A substitutional Fe dopant (Fe_{Si}) in elemental silicon (Si) (1 × 10²⁰ cm⁻³ defects in the -1 charge state, 1 unpaired electron each, excluding scattering by free carriers) was studied in r2SCAN + T-matrix and Boltzmann transport (remark: this method missed its lab check on dopants that give free carriers; leaves out scattering by the defect's spin or reorientation; rough, as its electronic state depends on the k-points), where its mode-averaged phonon scattering rate at 1 THz due solely to defect-induced mass disorder equals 0.027 ns⁻¹, its mode-averaged phonon scattering rate at 1.5 THz due solely to defect-induced mass disorder equals 0.16 ns⁻¹, its mode-averaged phonon scattering rate at 2 THz due solely to defect-induced mass disorder equals 0.61 ns⁻¹, its mode-averaged phonon scattering rate at 3 THz due solely to defect-induced mass disorder equals 8.0 ns⁻¹, its mode-averaged phonon scattering rate at 4 THz due solely to defect-induced mass disorder equals 42 ns⁻¹ and its mode-averaged phonon scattering rate at 6 THz due solely to defect-induced mass disorder equals 24 ns⁻¹.

An O atom (neighbours Zn at 1.88 Å (which has 4 O), Zn at 1.90 Å (4 O), In at 2.04 Å (3 O); 3.71 Å from the defect) at an O vacancy (charge +1; the missing O was bonded to 1 In and 2 Zn; nearest metals In at 1.7 Å, Zn at 2.1 Å, Zn at 2.7 Å, In at 3.6 Å and In at 3.6 Å) in indium zinc oxide (amorphous, 5 In per 1 Zn) was studied in LAK on r2SCAN geometries (remark: not checked against measurements; a learned potential made the glass; this form is never the stable one in HSE06), where its isotropic hyperfine interaction constant of the ¹⁷O nucleus equals -27.7 MHz, its ¹⁷O hyperfine principal value (smallest in magnitude) equals -16.8 MHz, its principal value of A(¹⁷O) with the second-largest magnitude equals -17.4 MHz and its oxygen-17 principal hyperfine parameter A of largest magnitude equals -48.8 MHz.

the second intermediate in the aqueous cleavage of the Si-N bond of Si(OPO(OH)2)(OH)2-NHSiH3 (a cluster model of nitride in phosphoric acid) by water (helped by H3PO4) (3 further explicit waters, etchant at 1 mol/L, associative path; at this point: adduct) was studied in B3LYP-D4/C-PCM, where its Si–N(leaving group) distance equals 2.027 angstrom.

gaseous BCl(NMe3)⁺ (doublet, cation of: chloro(trimethylamine)boron) was studied in ωB97X-D3(BJ), where its distance between B and Cl equals 1.685 angstrom, its distance between B and N equals 1.533 angstrom and its angle between the B–Cl and B–N bonds equals 124 degrees.

Within HSE06 on r2SCAN geometries, an H atom (of a hydroxyl; nearest O at 1.003 and 1.59 Å; its O has Ga at 1.84 Å (which has 4 O), Ga at 2.10 Å (5 O)) at interstitial H (charge -1; as a hydroxyl; nearest metals Ga at 2.5 Å, Ga at 2.5 Å, Ga at 2.8 Å, Ga at 3.0 Å and Ga at 3.0 Å) in Ga2O3 with an amorphous structure (remark: such values missed their lab check, which had only other elements; a learned potential made the glass; metals trap two of the electrons, and in HSE06 such forms are almost never as stable as charge +1; includes a lasting rearrangement of the glass) is found to have a C_Q(²H) of 0.187 MHz and a quadrupolar asymmetry of 0.10.

diffusion of the interstitial H along the Σ13 (510)[001] symmetric tilt grain boundary in rock-salt TiN was studied in RPBE (remark: not checked against measurements; a path might leave an antisite behind), where its barrier height for diffusive migration along [1-50] equals 2.78 eV, its lowest-direction migration energy relative to bulk equals 0.82 eV and its migration barrier in the easiest direction minus the bulk's, plus the segregation energy equals -1.94 eV.

A C atom (in CH3Ga; bonded to 3 H and Ga) of reacted GaMe3 (split into CH3Ga (on Mo) and 2 × CH3 (on Mo)) on pristine Mo(110) (coverage = 0.89/nm2) was studied in r2SCAN+rVV10 (remark: other products may be lower), where its d(C–H) equals 1.09 angstrom, its d(C–Ga) equals 1.96 angstrom and its height along the surface normal, measured from the adsorbate-free slab's topmost heavy atom equals 4.0 angstrom.

Within RPBE ΔSCF on r2SCAN+rVV10 geometries, a Cl atom (bonded to Zr, and to Ti of the surface; Cl-Zr 2.77 Å, Cl-surface Ti 2.64 Å; one of 2 alike) of intact adsorbed ZrCl4 on bare C54-TiSi2(001) (coverage 0.64 per nm²) (remark: not checked against measurements; the thin slab distorts; the surface is metastable, as it has a lower form; partly dissociated, with a bond stretched by over 18%) is found to have a Cl 2p3/2 binding energy shift relative to Cl bonded to Zr in gas-phase ZrCl4 (work function of the adsorbate-free surface added) of -3.59 eV.